When Ru at the Ir/α-Al2O3 coincidence phase boundary, (111) plane of Ir against the Al-terminated (0001) plane of α-Al2O3 (Γ = 1/0.77 atoms/nm², 3:1 interface supercell, twisted by 30°, Al2O3 lattice strained -1.1% and -1.1%) is calculated with RPBE (remark: the same calculation in r2SCAN missed its lab check; an idealized interface, with no sites tried inside the Al2O3; the cell's two interfaces act on each other across the thin layer), the Rice-Wang change in the work of separation per solute atom (negative if embrittling) (solute on the Ir fracture surface) is 0.03 eV.
We ran RPBE on Mn substituting for Al at the coincidence interface of NiAl(110) with Si-terminated 3C-SiC(111) (one solute atom per 1.16 nm², matched at 10:14 surface cells, rotated by 10.9°, SiC strained by 1.4% and -0.6%) (remark: the same calculation in r2SCAN missed its lab check; an idealized interface, with no sites tried inside the SiC) and found that its Rice-Wang change in the work of separation per solute atom (negative if embrittling) (solute on the NiAl fracture surface) is 0.14 eV.